DFT results

Crystal  System  Method  Remark  ¹⁷O quadrupolar coupling constant C_Q [MHz]  EFG asymmetry parameter η
glassy InGaZnO4  O atom (neighbours Zn at 1.97 Å (which has 4 O), Zn at 2.04 Å (3 O), Zn at 2.07 Å (4 O), In at 2.13 Å (5 O); 2.78 Å from the defect) at an O vacancy (charge 0; the missing O was bonded to 1 Ga and 2 Zn; nearest metals Zn at 1.6 Å, Ga at 1.7 Å, Zn at 1.8 Å, Zn at 2.7 Å and Zn at 3.3 Å)  r2SCAN  such values missed their lab check; a learned potential made the glass  -2.20  0.75